Computed values

## V_O with 2 added H near the a-HfO2/a-In3GaZn2O8 interface, d_int = 2.9 Å (in a-In3GaZn2O8, from interface #1)
hybrid DFT (HSE06) results
remark: one site in one model; includes a wider rearrangement of the stack; a lower structure may be missing; the passivant doesn't stay bonded at the defect; not checked against measurements
binding energy relative to 2 separated H interstitials 6.3 Å deep in amorphous In3GaZn2O8 (positive for binding), with the Fermi level at the a-In3GaZn2O8 VBM: -1.13 eV
interstitial-H binding energy (positive if bound) relative to 2 separate H_i 6.3 Å into amorphous In3GaZn2O8, Fermi energy at the a-In3GaZn2O8 gap center: -1.13 eV